K2YBiSe4 [P2/m, monoclinic]
functional: DFT (r2SCAN)
average distance between Se and its 6 nearest neighbours: 3.118 Å